DFT results

HfO<sub>2</sub> on Si(001) with an interfacial SiO<sub>2</sub> layer, interstitial H (charge +1; 1.3 Å into the amorphous SiO2 from the Si/SiO2 interface at the channel's upper face; nearest its centre are H at 0.0 Å, Si at 1.5 Å and O at 2.5 Å) in a stack; PBEsol on HSE06 geometries (remark: atoms' shifts narrowly missed their lab check; one small model of the interface); initial-state Si 2p binding energy shift due to the defect, for a single atom 3.1 Å from the defect centre 0.23 eV; initial-state O 1s BE shift due to the defect for the atom with the lower of 2 distinct values 3.1 Å from its center 0.05 eV; initial-state ΔBE(O 1s) due to the defect (single atom, higher ΔBE of 2 site types 3.1 Å from defect center) 0.20 eV; initial-state Si 2p BE shift due to the defect for the atom with the lower of 2 distinct values 3.2 Å from its center 0.07 eV; initial-state ΔBE(Si 2p) due to the defect (single atom, higher ΔBE of 2 site types 3.2 Å from defect center) 0.33 eV; initial-state O 1s BE shift due to the defect for the atom with the lower of 2 distinct values 3.4 Å from its center 0.06 eV
SiO<sub>2</sub>/Si(001) (model 3), interstitial H (charge -1; 8.9 Å into the Si from the interface; nearest its centre are H at 0.0 Å, Si at 1.7 Å and Si at 2.4 Å) in a stack; PBEsol on HSE06 geometries (remark: atoms' shifts narrowly missed their lab check; one small model of the interface); initial-state Si 2p binding energy shift due to the defect, for a single atom 1.7 Å from the defect centre -0.40 eV; defect-induced ΔE<sub>B</sub>(Si 2p) (initial state, averaged over 2 atoms 2.4 Å from the defect center) -0.35 eV; mean defect-induced chemical shift of the silicon 2p binding energy (initial state, 2 atoms, lower-valued of 2 environments at 2.6 Å from the defect centre) -0.48 eV; initial-state ΔBE(Si 2p) due to the defect (single atom, higher ΔBE of 2 site types 2.6 Å from defect center) -0.32 eV; initial-state Si 2p binding energy shift due to the defect, for a single atom 2.7 Å from the defect centre -0.43 eV; initial-state Si 2p binding energy shift due to the defect, for a single atom 2.8 Å from the defect centre -0.28 eV